Calculated properties

With PBEsol, we obtain for SnCdMgGeO6 (R3) a static k value of 14.4.

Calculations on Zn4MgS4O (Imm2) with PBEsol yield a static k value of 9.1.